Q: What does PET-MAD-S 1.6 (machine-learned potential) give for AuSbTe2 [R3m]?
A: The cell volume per atom is 27.6 A^3/atom.

Q: What does PBEsol give for Ti$_2$Nb$_2$CN$_3$ [#139]?
A: The cell volume per atom is 10.1 A^3/atom.

Q: What does PBEsol give for In$_3$Ga$_3$P$_3$SbAs$_2$ [#8]?
A: The cell volume per atom is 25.0 A^3/atom.

Q: What does rev-vdW-DF2 give for Ge$_2$C$_3$Si$_3$ [#156]?
A: The cell volume per atom is 14.1 A^3/atom.

Q: What does SevenNet-l3i5 (machine-learned potential) give for ordered AlIn$_{0.5}$Ga$_{0.5}$O$_3$ [#146]?
A: The cell volume per atom is 10.0 A^3/atom.

Task: estimate the PBEsol result for Si$_3$GeSn$_2$ [#156].
Answer: cell volume per atom 25.0 A^3/atom

Task: estimate the PBE result for Ru$_2$CoCuAl$_8$ intermetallic [#123].
Answer: cell volume per atom 16.5 A^3/atom

Task: estimate the PBE result for ordered Cd$_{0.25}$Zn$_{0.75}$S [#156].
Answer: cell volume per atom 21.5 A^3/atom

Task: estimate the GFN1-xTB (tight binding) result for CSi$_5$ [#12].
Answer: cell volume per atom 17.7 A^3/atom

Task: estimate the SevenNet-0 (machine-learned potential) result for Zr$_2$CN [#123].
Answer: cell volume per atom 12.8 A^3/atom

Q: What does PBE+D3(BJ) give for ordered PtSeTe$_{0.5}$S$_{0.5}$ [#6]?
A: The cell volume per atom is 20.4 A^3/atom.

Task: estimate the MACE-MPA-0 (machine-learned potential) result for the gold sulfide Au$_2$S$_3$ [#43].
Answer: cell volume per atom 22.3 A^3/atom